Crystal  Case  Theory  Remark  Result
Sc(cyclo[CCHCHCHCH])Cp2 adsorbed on Al/Sc-terminated Al3Sc(111)  -  optB88-vdW//rev-vdW-DF2  the same calculation in rev-vdW-DF2 missed its lab check; the surface itself rearranges  formation energy (against Sc(s), CH4(g) and H2(g)) 12.49 eV
(101)-oriented α-cristobalite SiO2 with a single-silanol surface concentration of 4.9 × 10¹⁴ cm⁻²  C atom (in C12H16HfN; bonded to H, 2 C and Hf; one of 8 alike) of the adsorbed product of the step O-Hf(MeCp)2(OMe)* + NH3 → O-Hf(MeCp)2(NH2)* + MeOH (earlier: Hf(MeCp)2Me(OMe) binds at O-H and loses Me as CH4), θ = 0.61 nm⁻²  PBEsol ΔSCF on r2SCAN+rVV10 geometries  not checked against measurements; the product may have lower forms  core-level C 1s binding-energy shift (relative to C bonded to H, 2 C and Hf in gaseous Hf(MeCp)2Me(OMe), 1.42, 1.42 and 2.50 Å from its heavy neighbours) 0.34 eV